First-principles data

According to HSE06 at r2SCAN's lattice, the complex formed by Cd-site Na and a H interstitial in cadmium telluride (CdTe) (defect charge 0, point group C3v) has a bond length r(H–Te) at the defect centre (64-site cell, one-point Brillouin-zone sampling) of 1.661 Å and a mean bond length d_Na–Te from the defect Na to its 3 nearest Te atoms (64-atom host supercell, 1×1×1 k-mesh) of 2.977 Å.
At the rev-vdW-DF2 level, CH₃CH₂I* → C₂H₅* + I* on Ru(0001) precovered with 4.9 I/nm² (1.02 nm² of surface per periodic cell) (remark: this method missed its lab check on clean surfaces' barriers; any barrier to entering the layer is left out; further bonds break past the saddle) shows a transition-state energy relative to the gas-phase reactant of -0.46 eV.
According to DD-r2SCAN, Cl on O's site next to a vacancy of Al in alpha-Al2O3 [R-3c] (in its lowest form at each charge) (remark: the spin is unsure; not checked against measurements) has an algebraically smallest eigenvalue of P_ij, the elastic dipole tensor, in the 0 charge state (positive if the crystal expands) of 7.2 eV, a second-largest principal component of the elastic dipole tensor for charge state 0 (positive if the defect expands the lattice) of 7.9 eV and a highest principal component of the elastic dipole tensor, P_max (charge state 0, positive for expansion of the host) of 29.0 eV.
According to r2SCAN+rVV10, an α-In₂Se₃-type In₂SeTe₂ monolayer ordered Se-In-Te-In-Te upward (the polar form is the one with its fourfold metal below, uniform polarization reversal at fixed lattice, at the transition state) (remark: not checked against measurements; rough, as the gap is nearly or fully closed) has a minimum In–Se distance for 6-fold coordinated In of 2.68 Å, a maximum In-Se distance for In with 6 neighbors of 2.76 Å, a minimum In–Te distance for 6-fold coordinated In of 3.01 Å, a maximum In-Te distance for In with 6 neighbors of 3.35 Å, a minimum In–Te distance for 4-fold coordinated In of 2.73 Å and a maximum In-Te distance for In with 4 neighbors of 2.84 Å.
At the DD-PBE0 on HSE06 geometries level, Re on Ga's site in beta-Ga2O3 [C2/m] (charge +2, spin 1, on the Ga site with 6 O at a mean 2.00 Å, about C1 symmetry, nucleus: Ga with 6 O at 1.90 to 2.18 Å, 3.14 Å from the atom with the most spin) (remark: the isotropic part lacks core polarization) shows an isotropic hyperfine parameter a(⁶⁹Ga) of 61.4 MHz and a ⁶⁹Ga anisotropic hyperfine parameter b (A∥ = a + 2b) of 2.01 MHz.
At the r2SCAN+rVV10//rev-vdW-DF2 level, the reaction Ru(tmm)(CO)3* → Ru(CO)3* + tmm* on Al/Ru-terminated RuAl(110) (tmm: trimethylenemethane) (remark: this method puts whole depositions too far uphill; a pose with a barely broken bond is lower; the slab's lower magnetic state isn't used) shows a ΔE_r (each adsorbed species calculated separately) of -1.37 eV.
According to RPBE//r2SCAN+rVV10, the reaction GaCl(g) + NH2* → NH(GaHCl)* (insertion in a surface bond) at a surface In atom on H/InN(0001), with the reaction site excluded from the H coverage (3/4 ML H, with an H-terminated In neighbour, 1.30 nm² supercell) (remark: not checked against measurements; other bonds change too; the surface rearranged as it relaxed) has an activation barrier from the start of the path of 2.82 eV, an apparent activation energy (TS relative to the separated reactants) of 1.81 eV and an E_a,rev of 1.93 eV.
At the HSE06-D3(BJ)//r2SCAN+rVV10 level, the etch reaction ScF3(s) + 3 iPrOH(g) → Sc(OiPr)3(g) + 3 HF(g) of bulk solid ScF₃ [Pm-3m] (remark: only r2SCAN+rVV10 has a lab check's verdict) shows an overall reaction energy, normalized per atom removed of 5.15 eV.